Computed values

BLYP gives D022 Al<sub>3</sub>V (I4/mmm, tetragonal) a calculated band-gap energy of 0.00 eV.